Computed values

DFT (PBEsol) predicts that Ba2TiTaO6 (P4/mmm) (-3% biaxial strain in the (001) plane, other dimensions held) has a mean distance to the nearest neighbour of 2.123 Å, a shortest distance from O to its first shell of neighbours of 1.956 Å and a longest distance from O to its first shell of neighbours of 2.029 Å.

PBE+D3(BJ) predicts that CaSnF4 (P4/nmm) (using the CaPbF4 cell parameters) has a mean distance to the nearest neighbour of 2.254 Å and a mean distance from the Sn site to its 5 nearest neighbours of 2.266 Å.

DFT (PBEsol) gives B2 ScAl (ε_biax = +2.4% in the (001) plane, all other strains zero) a mean distance to the nearest neighbour of 2.941 Å, a shortest distance from Al to its first shell of neighbours of 2.941 Å and a longest distance from Al to its first shell of neighbours of 2.941 Å.

DFT (r2SCAN) predicts that NbSiO4 (I4_1md) (using the SiGeO4 cell parameters) has a mean distance to the nearest neighbour of 1.729 Å and a mean distance from the Nb site to its 6 nearest neighbours of 1.948 Å.

DFT (PBE) gives a two-dimensional (2D) nanosheet of bismuth sulfide a mean distance to the nearest neighbour of 2.797 Å, a height between the outermost atoms of 6.640 Å, a lattice constant a of 4.049 Å and a mean distance from the S site to its first shell of neighbours of 2.873 Å.

DFT (PBEsol) gives tetragonal platinum(II) sulfide (ε_biax = +1.5% in the (001) plane, all other strains zero) a mean distance to the nearest neighbour of 2.326 Å, a shortest distance from Pt to its first shell of neighbours of 2.326 Å and a longest distance from Pt to its first shell of neighbours of 2.326 Å.

DFT (PBEsol) gives Ca3Ag3PSb2 (P-6) (on the lattice of Ca3Ag3PAs2) a mean distance to the nearest neighbour of 2.726 Å and a mean distance from the Sb site to its 9 nearest neighbours of 2.898 Å.

PBE+D3(BJ) predicts that tetragonal silver iodide (ε_biax = +3% in the (001) plane, all other strains zero) has a mean distance to the nearest neighbour of 2.906 Å, a shortest distance from I to its first shell of neighbours of 2.906 Å and a longest distance from I to its first shell of neighbours of 2.906 Å.